Simulation summary

[B3LYP-D4/C-PCM with no outer waters] [Pt(OH)₃(H₂O)]⁻ anion in water, square-planar configuration, multiplicity 1: shortest Pt–OH bond length = 1.993 angstrom, longest Pt–OH bond = 2.039 angstrom, Pt–O(water) bond distance = 2.120 angstrom